DFT results

Mn4Pt2Cu2N [P4/mmm]
functional: r2SCAN meta-GGA
magnetic moment: 0.00 μ_B/atom